{"formula": "free-standing rutile (P42/mnm) TiO2(110) slab with 3 cation layers", "case": "bare", "xc": "r²SCAN+rVV10", "remark": "not checked against measurements", "surface stress along the cell's 2.95 Å edge (positive if tensile) [N/m]": 1.22, "surface stress perpendicular to the cell's 2.95 Å edge (positive if tensile) [N/m]": -0.83, "magnitude of the shear surface stress along the cell's 2.95 Å edge [N/m]": 0.01}